r2SCAN+rVV10 predicts that a wurtzite Al0.67Sc0.33N(0001) film sandwiched between two Mo(110) electrodes under short-circuit boundary conditions (8 cation planes thick, ordered alloy with zigzag chains of the rarer cation, bcc Mo strained to fit the film, abrupt single-domain model, with Al in place of all the outermost cations at its top interface) (remark: not checked against measurements) has a difference between the polarities in the two interfaces' mean electron barrier (polarized up minus down) of -0.07 eV, an energy difference between the polarities (polarized up minus down) of 0.10 J/m² and a voltage on the top electrode that makes both polarities equally stable (to first order) of -0.05 V.

PBEsol on r2SCAN+rVV10 geometries gives the short-circuited TiN(111)/Pca2_1-Hf0.5Zr0.5O2(001)/TiN(111) heterostructure with each electrode terminated by its Ti plane (8 cation planes thick, ordered alloy, rock-salt TiN strained to fit the film, abrupt single-domain model, polarization counted from cubic fluorite, with 1/2 O added for each outermost cation at its top interface) (remark: not checked against measurements; electrons in the film probably pin an interface's barrier) a difference between the polarities in the two interfaces' mean electron barrier (polarized up minus down) of 0.08 eV.

RPBE on r2SCAN+rVV10 geometries predicts that a shorted capacitor of wurtzite AlN (0001) between Ru(0001) electrodes (8 cation planes thick, hcp Ru strained to fit the film, abrupt single-domain model, with 1/3 N removed for each outermost cation at its top interface) (remark: not checked against measurements; a band edge may be pinned at the Fermi level) has a difference between the polarities in the two interfaces' mean electron barrier (polarized up minus down) of -1.04 eV.

r2SCAN+rVV10 gives a wurtzite-phase Al0.67Sc0.33N (0001) layer between two grounded Ti-terminated TiN (111) contacts (8 cation planes thick, ordered alloy with zigzag chains of the rarer cation, rock-salt TiN strained to fit the film, abrupt single-domain model, with Ta in place of the metal of the electrode's first plane at its top interface) (remark: not checked against measurements; the electrode is strained by up to 5.6%; an electrode reconstructed) a difference between the polarities in the two interfaces' mean electron barrier (polarized up minus down) of -0.11 eV, an energy difference between the polarities (polarized up minus down) of -0.83 J/m² and a voltage on the top electrode that makes both polarities equally stable (to first order) of 0.36 V.

LDA on r2SCAN+rVV10 geometries predicts that a shorted FeCAP made of (111)-oriented Pca21 ZrO2 and Ru(0001) electrodes (6 cation planes thick, hcp Ru strained to fit the film, abrupt single-domain model, polarization counted from cubic fluorite, with 1/2 O removed for each outermost cation at its top interface) (remark: not checked against measurements) has a difference between the polarities in the two interfaces' mean electron barrier (polarized up minus down) of -0.12 eV and an energy difference between the polarities (polarized up minus down) of -0.10 J/m².